First-principles data

the gas-phase reaction Mo(MeCp)(CO)(NO) + Si(OH)2(OSiH3)2 → MoH(OSi(OH)(OSiH3)2)(MeCp)(CO)(NO), second reactant: a molecular model of a geminal silanol; surface modeled: silica
functional: transition-state theory with Eckart tunneling on PBE0-D3(BJ)//ωB97X-D3(BJ)
remark: not checked against measurements; overstated, as the saddle lies below the reactants
log10 of the rate constant in cm³ molecule⁻¹ s⁻¹ (100 °C, high-pressure limit): -12.3
log10 of the rate constant in cm³ molecule⁻¹ s⁻¹ (200 °C, high-pressure limit): -13.4
log10 of the rate constant in cm³ molecule⁻¹ s⁻¹ (300 °C, high-pressure limit): -14.1
log10 of the rate constant in cm³ molecule⁻¹ s⁻¹ (400 °C, high-pressure limit): -14.6

Nb(110) with adsorbed H₂S and no other surface species or termination layer, coverage 0.81 per nm², reacted: split into S (on Nb) and 2 × H (on Nb), 2 S-H bonds opened
functional: r2SCAN+rVV10
remark: this method missed its lab check; other products may be lower
reactive adsorption energy from the gas (negative if exothermic): -5.78 eV